1. Li2 Mg1 N2 Zn1 (No. 160), V_Mg⁰, supercell of 24 atoms: rSCAN calculated maximum bandgap in the neighbourhood of the Fermi energy 1.968 eV, calculated E_LUMO − E_HOMO 0.000 eV